- one Ta atom on a free-standing pristine NbS2 monolayer with the trigonal prismatic 1H structure: RPBE on rev-vdW-DF2 geometries (remark: the same calculation in r2SCAN+rVV10 missed its lab check) E_b at the lowest-energy site, relative to the free atom (positive = bound) 6.98 eV, energy at the penetration transition state, referenced to the free atom -4.98 eV
- a-SiO2 (4.1 OH/nm²), tris(dimethylamino)silane adsorbed on a full inhibitor layer of (dimethylamino)trimethylsilane (bound by SiMe3(NMe2) + H* → SiC3H9* + C2H7N; 2.8 per nm²), less one molecule per cell,, in-plane cell area 1.45 nm²: rev-vdW-DF2//r2SCAN+rVV10 (remark: not checked against measurements; one patch of a glass that a learned potential made; the slab has a lower form) E_ads of the molecule (negative = bound) -0.63 eV
- reaction CpH* → (Cp)* + H* on Sc/Si-terminated ScSi(010) (axes c < a < b): optB88-vdW//rev-vdW-DF2 (remark: the same calculation in rev-vdW-DF2 missed its lab check) reaction barrier measured from the adsorbed reactant 0.25 eV, transition-state energy relative to the gas-phase reactant -1.23 eV
- indium atom replacing molybdenum in a free-standing 2H-MoSe2 monolayer: dielectric-dependent range-separated hybrid r2SCAN ground-state charge for electron chemical potential at midgap 0.00 e, q_max (stable charge states) 1 e, lowest accessible stable charge state q -2 e
- freestanding Hf0.5Zr0.5O2 membrane with (010) faces and 8 cation layers, derived from the antipolar orthorhombic Pbca polymorph, indices in the a, b, c = 10.0, 5.2, 5.1 Å setting, Hf/Zr alternating plane by plane, adsorbate-free: r2SCAN+rVV10 (remark: not checked against measurements) tensile surface stress along the 5.06 Å in-plane lattice vector (compression negative) -1.03 N/m, surface stress component perpendicular to the 5.06 Å axis (positive in tension) -2.94 N/m, shear surface stress along the 5.06 Å cell edge (absolute value) 0.00 N/m
- CH3NH* → CH3* + NH* on Si-terminated tetragonal MoSi2(112): harmonic transition-state theory on optB88-vdW//rev-vdW-DF2 (remark: the same calculation in rev-vdW-DF2 missed its lab check on barriers) log10 of the forward rate constant in s⁻¹ at 200 °C -9.4, log10 of the forward rate constant in s⁻¹ at 300 °C -5.4, log10 of the forward rate constant in s⁻¹ at 400 °C -2.7, base-10 logarithm of the per-site reverse rate constant in s⁻¹ at 300 °C and unit coverages -12.5
- wurtzite GaN with Zn on 16.7% of the cation sites and Si on 16.7% of the cation sites, (0001) film at -2% biaxial strain, one quasi-random Ga32Zn8Si8N48 cell: DFT-r2SCAN (remark: not checked against measurements) c-axis longitudinal acoustic velocity with piezoelectric stiffening 8.58 km s⁻¹
- a bilayer of H-WSTe (Te-W-S from the bottom) on MoSe2 in AbA CaC stacking, sites lettered from the bottom, anions in capitals, strained to a common lattice: r2SCAN+rVV10 (remark: not checked against measurements) energy of the valence band top at the Gamma point measured from the vacuum level above -5.943 eV, contribution of layer 1 from the bottom to the valence band maximum 2 %, contribution of layer 2 from the bottom to the valence band maximum 98 %, K-point conduction-band minimum (CBM) measured from the upper-surface vacuum level -5.401 eV, proportion of the conduction-band-edge state localised in layer 1 from the bottom 100 %, proportion of the conduction-band-edge state localised in layer 2 from the bottom 0.00 %
- Ti at the Rh/α-Al2O3 coincidence phase boundary, (111) plane of Rh against the Al-terminated (0001) plane of α-Al2O3, 1 solute per 0.75 nm², 3:1 surface unit cell match, twist angle 30°, Al2O3 strain -2.2% and -2.2%: RPBE (remark: the same calculation in r2SCAN missed its lab check; an idealized interface, with no sites tried inside the Al2O3; the cell's two interfaces act on each other across the thin layer) solute-induced change in the work of separation per solute atom in the Rice-Wang model, solute on the Rh side after fracture (negative = embrittling) -0.03 eV
- TiSi2(110) surface (Fddd), outer planes as cut: Ti2/Si2/Si2/Ti2 at depths of 0.0/0.7/1.4/2.1 Å, axes: 4.8 × 8.3 × 8.5 Å: r2SCAN+rVV10//rev-vdW-DF2 (remark: not checked against measurements) vacuum work function 3.54 eV; vs experimental value: TiSi2 (Fddd): work function = 3.95 eV
- the reaction SiHCl2* → SiHCl* + Cl* on Ru(0001): RPBE//rev-vdW-DF2 (remark: not checked against measurements) ΔE_rxn (species adsorbed separately) -0.53 eV
- amorphous Ga2O3, O atom (bonded to 3 Ga at 1.85 to 1.98 Å), defect-free, quenched sample 2: r2SCAN with semicore states (remark: such values missed their lab check; a learned potential made the glass) C_Q(¹⁷O) 3.90 MHz
- reaction Ir(cod)* + O* → Ir(cyclo[CCH2CH2CHCHCH2CH2CH])* + OH* on Ir(111), cod: 1,5-cyclooctadiene: harmonic transition-state theory on optB88-vdW//rev-vdW-DF2 (remark: the same calculation in rev-vdW-DF2 missed its lab check on barriers) 200 °C forward rate constant per site at unit coverages, log10(k/s⁻¹) -0.9, 300 °C forward rate constant per site at unit coverages, log10(k/s⁻¹) 1.6, 400 °C forward rate constant per site at unit coverages, log10(k/s⁻¹) 3.3, base-10 logarithm of the per-site reverse rate constant in s⁻¹ at 300 °C and unit coverages 3.9
- Si-O scission by HF with H3PO4 (aqueous, SiO2 modeled as the cluster Si(OSiH3)2(OH)-OSiH3), associative mechanism, 3 additional explicit waters, preformed etchant complex at 1 mol/L: PBE0-D3(BJ)/SMD//B3LYP-D4 (remark: this method missed its lab check; the change with temperature is unreliable) log10 k (Eyring, per bond, k in s⁻¹, 80 °C, 1 M preassociated etchant) 1.2, log10 k (Eyring, per bond, k in s⁻¹, 160 °C, 1 M preassociated etchant) 1.3
- an antiparallel bilayer of HfSe2 sliding from AbC AcB to AbC BaC stacking, at -2% biaxial strain, sites lettered from the bottom, anions in capitals: DFT (LDA) (remark: not checked against measurements) lattice const. (fixed to the 1L value at this strain) 3.601 Å, 2D stiffness coefficient C11 of a single layer 64.4 N/m, 2D stiffness coefficient C12 of a single layer 3.7 N/m
- O3* on Ni(111): rev-vdW-DF2 (remark: this method missed its lab check on binding energies; a stray imaginary mode, so a lower structure may lie near; some starts fell apart, so it may be short-lived) free energy of adsorption with harmonic vibrational contributions at 200 °C and 10 Pa -1.76 eV, free energy of adsorption with harmonic vibrational contributions at 300 °C and 10 Pa -1.52 eV, free energy of adsorption with harmonic vibrational contributions at 400 °C and 10 Pa -1.28 eV
- reaction of [Al(H2O)6]³⁺ with CH4N2O in water to yield [Al(CH4N2O)(H2O)5]³⁺ and H2O, ligand, in any protonation state: urea: ωB97M-V/SMD//B3LYP-D4 with 12 explicit outer waters (remark: this method missed its lab check; the method's mean absolute error on like measurements is 1.8 log units) log10 K_assoc at T = 25 °C 0.6, standard reaction Gibbs energy at 25 °C -3.2 kJ/mol
- amorphous In-Ga-Zn oxide (In:Ga:Zn = 4:1:1), Ga atom (bonded to 5 O; 3.08 Å from the defect) at interstitial H (charge +1; as a hydroxyl; nearest metals Ga at 2.4 Å, In at 2.7 Å, In at 2.7 Å, Ga at 2.9 Å and Ga at 3.1 Å): DFT-r2SCAN (remark: not checked against measurements; a learned potential made the glass; without the cell's charged background, about 0.2 eV higher per unit of positive charge; with the core hole its sign may differ) initial-state Ga 1s binding energy relative to the average for gallium in the defect-free film 0.13 eV, initial-state Ga 1s core-level binding energy shift relative to the same atom in the defect-free structure 0.05 eV
- gaseous MoMe5⁻, triplet, anion of: pentamethylmolybdenum: ωB97X-D3(BJ) minimum center–ligand bond length r(Mo–C) 2.121 Å, longest center-to-ligand Mo–C distance 2.260 Å, C-Mo-C bond angle (min.) 90 °, ∠(C–Mo–C)_max 180 °
- gaseous Hacac, name: acetylacetone (enol): PBE0-D3(BJ)//ωB97X-D3(BJ) (remark: not checked against measurements; more diffuse functions might bind the anion more; the ion is at best metastable) vertical detachment energy of the anion 0.12 eV
- a shorted capacitor of tetragonal (P4mm) BaTiO3 (001) between Ni-ended NiAl(001) electrodes, 17 cation planes thick, ending in BaO, CsCl-type NiAl strained to fit the film, abrupt single-domain model, planes counted from the interface that the polarization points away from: r2SCAN+rVV10 (remark: not checked against measurements) out-of-plane polar offset Δz(cation–anion) at cation plane 13 0.11 Å, out-of-plane polar offset Δz(cation–anion) at cation plane 14 0.13 Å, out-of-plane polar offset Δz(cation–anion) at cation plane 15 0.12 Å, out-of-plane polar offset Δz(cation–anion) at cation plane 16 0.13 Å, out-of-plane polar offset Δz(cation–anion) at cation plane 17 0.11 Å
- amorphous InGaZnO4 (cooled at 3 K/ps), O atom (bonded to 3 In and 1 Ga; 3.44 Å from the defect) at an O vacancy holding one H (charge -1; as H on metal; the missing O was bonded to 2 In and 1 Zn; nearest metals In at 1.8 Å, In at 1.8 Å, Zn at 2.0 Å, Ga at 3.0 Å and Ga at 3.4 Å): LAK on r2SCAN geometries (remark: such values missed their lab check; a learned potential made the glass; metals trap two of the electrons, and in HSE06 such forms are almost never as stable as charge +1) C_Q(¹⁷O) -1.86 MHz
- a free-standing (-111) film of 2 cation layers cut from monoclinic (P21/c) ZrO2, with 4 H2O taken up on each face per 44 Å² cell: one-shot HSE06 on r2SCAN+rVV10 orbitals and geometries (remark: the same calculation in r2SCAN+rVV10 missed its lab check) γ_surf (mean of both faces, relative to the crystal and free H2O at 0 K) -0.29 J/m2, total-energy change on adsorption per H2O added to the pristine slab (negative if stabilizing) -0.906 eV
- amorphous In-Ga-Zn-O (In:Ga:Zn = 3:1:1), In atom (bonded to 7 O at 2.06 to 2.44 Å), sample 1, generated by quenching, no defect introduced: DFT-r2SCAN (remark: such values missed their lab check, which had only other elements; a learned potential made the glass) ¹¹⁵In NMR quadrupolar coupling parameter C_Q -340 MHz, η (EFG) 0.25